* TiO2 [P42/mnm], rutile-type structure, in tension along [100], other stresses relaxed: r²SCAN (remark: past the first instability in r2SCAN) transverse strain (along [010], at 2.5% tensile strain) -1.5 %, transverse strain (along [010], at 5% tensile strain) -2.9 %, transverse strain (along [010], at 7.5% tensile strain) -4.1 %, transverse strain (along [010], at 10% tensile strain) -5.2 %, transverse strain (along [010], at 12.5% tensile strain) -6.1 %, transverse strain (along [010], at 15% tensile strain) -6.9 %